DFT results

Crystal	Symmetry	Theory	Plasma energy ħω_p [eV]	rms Fermi velocity ⟨v_F²⟩^(1/2) [×10⁵ m/s]	Electrical resistivity times electron MFP [×10⁻¹⁶ Ω m²]	Lowest Drude plasma frequency [eV]	Highest plasma frequency ωp in any direction [eV]	Product of bulk resistivity and mean free path (ρ0λ) along the optimal axis [×10⁻¹⁶ Ω m²]
GdAg2Zn3	P6/mmm	DFT-r2SCAN	4.58	5.76	14.9	4.57	4.62	14.2
La6ZnSb15	No. 44	r²SCAN+rVV10	3.02	5.93	36.2	1.52	3.63	26.0